Calculated properties

wurtzite GaN (No. 186), with the lattice vectors of AlN; LDA; theoretical smallest direct gap: 2.676 eV; vs observed: unstrained GaN (2H, P63mc): band gap 3.4 eV
Ti2Pt2AlP (No. 160); r2SCANh; theoretical smallest direct gap: 1.419 eV
ScAlN2 (No. 123), biaxial ε∥ = +1.2%, (100) plane; HSE; theoretical smallest direct gap: 1.791 eV
WSSe, ultrathin sheet, +1% in-plane biaxial strain; GFN1-xTB (tight binding); theoretical smallest direct gap: 1.941 eV